{"formula": "(112̄0)-oriented CsNiCl3-type rubidium cobalt trichloride surface", "case": "6.9-Å-thick slab", "xc": "HSE", "remark": "doubtful: the cell's symmetry or starting geometry may have kept it from a lower structure", "E_vac − E_VBM [eV]": 7.3}
{"formula": "(100)-oriented Cs1 Nb1 Te4 Tl2 surface", "sg": "I4̄2m", "case": "20.5-Å-thick slab", "xc": "GGA-PBEsol", "E_vac − E_VBM [eV]": 5.2}